First-principles data

## wurtzite CdTe, -3% biaxial strain parallel to (0001)
PBE results
mh* (harmonic average over directions): 0.165 m₀
E_strained − E_unstrained: 14.64 meV/atom
mean in-plane stress σ∥ (positive = tensile): -2.100 GPa
experiment: unstrained CdTe (zincblende, F-43m): hole mass 0.66 m_e

## ordered AlSe0.5S0.5, nanosheet, +6% equibiaxial in-plane strain
revPBE results
remark: doubtful
mh* (harmonic average over directions): 1.788 m₀

## Al8As5Sb3 (Cm)
r2SCAN results
mh* (harmonic average over directions): 0.239 m₀

## BaPbZr2O6 (P4/mmm, No. 123), uniaxially strained by -1.5% along [110]
revPBE results
remark: doubtful
mh* (harmonic average over directions): 1.633 m₀

## ordered W0.5Mo0.5S2 (Pmma, No. 51), 1 GPa
optB88-vdW results
mh* (harmonic average over directions): 0.649 m₀

## InSc2BN4 (Cm, No. 8), -1.5% biaxial strain parallel to (010)
RPBE results
remark: doubtful: it relaxed to a cell whose proportions differ from the given one's by over 8%
mh* (harmonic average over directions): 1.113 m₀
E_strained − E_unstrained: 1.860 meV/atom
mean in-plane stress σ∥ (positive = tensile): -1.150 GPa

## PbSrHf2O6 (Amm2, No. 38)
PBE results
remark: doubtful
mh* (harmonic average over directions): 1.389 m₀

## Hf2SnS3Se3, nanosheet, +3% equibiaxial in-plane strain
r2SCAN results
mh* (harmonic average over directions): 0.288 m₀
E_strained − E_unstrained: 18.90 meV/atom
average in-plane stress (tensile positive): 2.432 N/m

## Sc2InN3 (Immm, No. 71), uniaxially strained by -3% along [010]
LDA results
mh* (harmonic average over directions): 0.490 m₀

## BaSr2Ti3O9 (P-3m1, No. 164), +1.5% biaxial strain parallel to (0001)
PBEsol results
remark: doubtful: the result may have an error that comes from the set-up or the analysis
mh* (harmonic average over directions): 1.194 m₀

## MgO, 3 GPa
TPSS results
mh* (harmonic average over directions): 0.878 m₀

## InGaAl2O6 (R3), at 7.5 GPa
PBEsol results
mh* (harmonic average over directions): 1.770 m₀

## GeC (P63/mmc, No. 194)
GFN1-xTB (tight binding) results
remark: doubtful: it relaxed to a cell whose proportions differ from the given one's by over 8%
mh* (harmonic average over directions): 0.709 m₀

## ZrSnGeSi3N8 (R3m, No. 160), uniaxially strained by +2.4% along [0001]
PBEsol results
mh* (harmonic average over directions): 0.350 m₀
E_strained − E_unstrained: 5.471 meV/atom
applied uniaxial stress (σ > 0 for tension): 6.821 GPa

## YNbO4 (I-4m2), +2% uniaxial strain along [110]
PBE results
remark: doubtful
mh* (harmonic average over directions): 2.790 m₀

## Sn3Se5S, sheet
PBEsol results
mh* (harmonic average over directions): 0.399 m₀

## ScCu2InO4 (P2/m), -4.5% uniaxial strain along [100]
PBEsol results
remark: doubtful
mh* (harmonic average over directions): 1.071 m₀

## Cu2Sc2S3Se (C2)
GLLB-SC results
remark: doubtful
mh* (harmonic average over directions): 2.963 m₀

## ordered W0.75Mo0.25Te2 (P-6m2, No. 187), uniaxially strained by -2.4% along [11-20]
PBE results
mh* (harmonic average over directions): 0.533 m₀

## ScIn3N4 (Pm)
LDA results
mh* (harmonic average over directions): 0.314 m₀

## pseudobrookite-type MgTi2O5, +1% biaxial strain parallel to (100)
PBEsol results
remark: doubtful
mh* (harmonic average over directions): 1.092 m₀

## GeSi2O6 (C2)
PW91 results
remark: doubtful
mh* (harmonic average over directions): 3.382 m₀

## ScIn3Ga2N6 (Cm, No. 8), in the ScIn3Al2N6 lattice
BLYP results
remark: doubtful
mh* (harmonic average over directions): 1.268 m₀

## Al2S3 (R-3c)
PBE results
mh* (harmonic average over directions): 0.722 m₀

## W3MoO12 (I4mm), -2.4% biaxial strain in the (001) plane
PBEsol results
remark: doubtful
mh* (harmonic average over directions): 1.550 m₀

## Li2SbNbO6 (R3, No. 146)
LDA results
mh* (harmonic average over directions): 1.905 m₀

## ZrSiC2 (Cm, No. 8), 3 GPa
optB86b-vdW results
remark: doubtful: the gap is so narrow that the bands may be inverted
mh* (harmonic average over directions): 1.674 m₀

## MgGe2ZrO5 (P3m1, No. 156), +0.75% biaxial strain parallel to (0001)
optB88-vdW results
mh* (harmonic average over directions): 4.195 m₀

## Al6WO12 (R-3, No. 148)
PBEsol results
remark: doubtful
mh* (harmonic average over directions): 0.988 m₀

## Sn2GeSiO8 (P2/m), +2.25% biaxial strain in the (001) plane
r2SCAN+D3(BJ) results
mh* (harmonic average over directions): 1.717 m₀

## BaTiCO (P3m1, No. 156)
LDA results
remark: doubtful
mh* (harmonic average over directions): 1.817 m₀

## ordered Si0.5Ge0.5 (R3m, No. 160)
r2SCAN results
mh* (harmonic average over directions): 0.145 m₀